Simulation summary

crystal; system; functional; remark; S (900 K, doping 1e+18 cm⁻³) [uV/K]; S (900 K, doping 1e+19 cm⁻³) [uV/K]; S (900 K, doping 1e+20 cm⁻³) [uV/K]; S (900 K, doping 1e+21 cm⁻³) [uV/K]
pentahydroborite (CaB2O(OH)6·2H2O); valence-band holes; HSE06+SOC; The holes are so heavy that they may hop rather than move in bands, which the calculation assumes; 826; 628; 430; 233